Simulation summary

According to HSE06@PBE, SnGeO2 in No. 8 has a computed band gap E_g of 2.3 eV.
At the HSE06@PBE level, In2Al2BAs5 in Cm (-3% biaxial strain in the (001) plane) shows a computed band gap E_g of 1.1 eV.
According to HSE06@PBE, stannic oxide in No. 180 has a computed band gap E_g of 3.5 eV. In the lab, SnO2 (tetragonal) shows a band gap of 3.6 eV (bulk value).
According to PBE, Ta2SiGe in No. 25 (+1.5% axial strain along [010] at fixed cross-section) has a computed band gap E_g of 0.0 eV.